Calculations on La2FeMo3C4 (C222) with DFT (PBEsol) (remark: doubtful: the cell and its end members may not have kept one structure) yield an energy of mixing from LaFe2C2 and LaMo2C2 in the I4/mmm structure of 45.49 meV/atom.